Simulation summary

| compound | space group | functional | result |
|---|---|---|---|
| Ra3Re2O9 | R-3m | r2SCAN | magnetisation 0.11 T; spin polarisation at Fermi level 86 % |
| La3Ru2B2N3 | I4/mmm | r2SCAN | electrons per atom (filled shells, B 2p) 2.0; band centre from the Fermi level (filled shells, B 2p) -4.20 eV; electrons per atom (filled shells, N 2p) 3.9; band centre from the Fermi level (filled shells, N 2p) -3.12 eV |
| chromium antimony triselenide | P21/m | r²SCAN+rVV10 | band centre from the valence band top (filled shells, Se 4p) -3.58 eV |
| Ti6CoSe2 | P-62m | r2SCAN | formation energy -0.7 eV per atom |
| YScMn2Ge2C | Cm | r²SCAN + SOC | magnetic anisotropy constant 0.075 MJ/m³; magnetic anisotropy energy 0.027 meV per magnetic atom |
| C11H9N5OS | P-1 | r²SCAN+rVV10 | electron mass (at 15° from [110]) 6.8 m_e; electron mass (at 15° from [1−10]) 7.3 m_e; electron mass (at 19° from the normal to the ab plane) 23 m_e |
| Ag2Zr3OF12 | R-3m | r2SCAN | bulk modulus 82 GPa |
| Ag2Cu2TiS4 | I-42m | r²SCAN shifted to the HSE06 gap | refractive index at long wavelengths 2.64; electronic permittivity 6.99; refractive index at 589 nm 2.93; birefringence at long wavelengths 0.072; birefringence at 589 nm 0.106; onset of direct absorption at 1 per μm 2.78 eV |
| K2GeO2 | P-1 | r2SCAN | formation energy -1.6 eV per atom |
| Mg4AuGa3 | P4/mmm | r2SCAN | interband ε2 (3 eV) 13; interband ε2 (5 eV) 2.5 |
| NbO-type molybdenum mononitride | - | r2SCAN | states at the Fermi level 0.38 per eV per atom |
| BiCuSCl2 | Cmcm | r2SCAN | bulk modulus 46 GPa |